Calculated properties

PBEsol+D3(BJ) run on TlGaF6 (space group #148), zinc incorporated on the gallium sublattice, substitution level 1/4 finished: net spin moment of the cell = 1 μB, largest spin moment on one atom = 0.194 μB
HISS run on FeRh2S4 (space group #141), chlorine incorporated on the sulfur sublattice, substitution level 1/16 finished: net spin moment of the cell = 15 μB, largest spin moment on one atom = 3.223 μB
PBEsol+SOC run on alpha-AgGaO2 (space group #166), molybdenum incorporated on the gallium sublattice, substitution level 1/7 finished: net spin moment of the cell = 2.92 μB, largest spin moment on one atom = 2.257 μB, largest orbital moment on one atom, in size = 0.069 μB
GGA-PBEsol run on K2HTiF7 (space group #11), vanadium incorporated on the titanium sublattice, substitution level 1/4 finished: net spin moment of the cell = 1 μB, largest spin moment on one atom = 0.802 μB
r²SCAN run on GaAlTe2 (space group #187), zinc incorporated on the gallium sublattice, substitution level 1/8 (remark: doubtful: the moment doesn't fit the electron count, so bands are partly filled on this k-mesh) finished: net spin moment of the cell = 0.556 μB, largest spin moment on one atom = 0.028 μB
PBEsol+SOC run on delafossite CuGaO2 (space group #166), phosphorus incorporated on the copper sublattice, with 14.3% phosphorus (remark: doubtful: the moment doesn't fit the electron count, so bands are partly filled on this k-mesh) finished: net spin moment of the cell = 0.801 μB, largest spin moment on one atom = 0.147 μB, largest orbital moment on one atom, in size = 0.003 μB
HSE run on CrPd14Te (space group #123), neutral vacant palladium site (site 1 of 5), 32-atom simulation cell (remark: doubtful) finished: net spin moment of the cell = 1.748 μB
r2SCAN+rVV10 run on La2Sn2O7 (space group Fd-3m), Cd substituting for Sn, 1 in 8 finished: net spin moment of the cell = 2 μB, largest spin moment on one atom = 0.252 μB
DFT-LDA run on In2Al3P5 (space group #8), neutral vacant aluminum site (site 2 of 3), 30-atom simulation cell (remark: doubtful: the moment doesn't fit the electron count, so bands are partly filled on this k-mesh) finished: net spin moment of the cell = 1.374 μB, largest spin moment on one atom = 0.166 μB
r²SCAN run on NiAs-type BaO (space group P63/mmc), Gd substituting for Ba, 1 in 18 (remark: doubtful) finished: net spin moment of the cell = 7.209 μB, largest spin moment on one atom = 6.766 μB
HISS run on Mo3VS6Se2 (space group P3m1), neutral S-on-Se antisite (site 1 of 2), 36-atom cell finished: net spin moment of the cell = 3.123 μB, largest spin moment on one atom = 1.191 μB
r²SCAN run on SnGeSi2O8 (space group #6), nitrogen incorporated on the oxygen sublattice (site 2 of 8), with 6.25% nitrogen finished: net spin moment of the cell = 0.999 μB
PBEsol+SOC run on RhTeBr (space group #156), manganese incorporated on the rhodium sublattice, substitution level 1/9 finished: net spin moment of the cell = 3.993 μB, largest spin moment on one atom = 3.848 μB, largest orbital moment on one atom, in size = 0.025 μB
GGA-PBEsol run on Pt3Ni2CuAl6 (space group #10), iron incorporated on the nickel sublattice, substitution level 1/4 (remark: doubtful) finished: net spin moment of the cell = 1.055 μB
GGA-PBEsol run on ScCu4In3O8 (space group P2/m), neutral In vacancy (site 2 of 3), 32-atom cell finished: net spin moment of the cell = 3 μB, largest spin moment on one atom = 0.233 μB
r²SCAN run on Cr2Ti2NbN5 (space group #107), neutral vacant nitrogen site (next to 1 Cr, 4 Nb and 1 Ti), 50-atom simulation cell (remark: not the ground state; doubtful) finished: net spin moment of the cell = 26.4 μB
PBEsol+SOC run on JBW zeolite SiO2, neutral vacant silicon site (site 1 of 2), 36-atom simulation cell finished: net spin moment of the cell = 3.999 μB, largest spin moment on one atom = 0.752 μB, largest orbital moment on one atom, in size = 0.010 μB
r²SCAN run on SrCuSF (space group #129), arsenic incorporated on the sulfur sublattice, substitution level 1/8 (remark: doubtful) finished: net spin moment of the cell = 0.333 μB, largest spin moment on one atom = 0.054 μB
DFT-LDA run on BaCdP2O7 (space group #2), neutral vacant phosphorus site (site 1 of 2), 44-atom simulation cell finished: net spin moment of the cell = 1 μB, largest spin moment on one atom = 0.411 μB
r²SCAN run on L12 FePd3 (space group #221), ruthenium incorporated on the palladium sublattice, substitution level 1/24 (remark: doubtful) finished: net spin moment of the cell = 36.54 μB
r2SCAN+rVV10 run on HfNbV2C4 (space group #160), manganese incorporated on the vanadium sublattice (site 1 of 4), with 25% manganese (remark: doubtful) finished: net spin moment of the cell = 2.055 μB
HSE run on InAl4BAs6 (space group #156), tin incorporated on the arsenic sublattice (site 4 of 6), substitution level 1/24 (remark: doubtful) finished: net spin moment of the cell = 0.000 μB, largest spin moment on one atom = 0.001 μB
mBEEF run on NiSnO3 (space group R3c), Fe substituting for Ni, 1 in 8 finished: net spin moment of the cell = 2.074 μB, largest spin moment on one atom = 3.681 μB
GGA-PBEsol run on thortveitite-type Lu2Si2O7, hydrogen incorporated on the oxygen sublattice (site 3 of 3), substitution level 1/28 finished: net spin moment of the cell = 1 μB, largest spin moment on one atom = 0.096 μB